Computed values

At the r²SCAN level, Be2B2O5 [Cmc21] (temperature: 900) shows a lattice thermal conductivity along c at 900 K by the Boltzmann equation in r2SCAN of 20.42 W/(m K).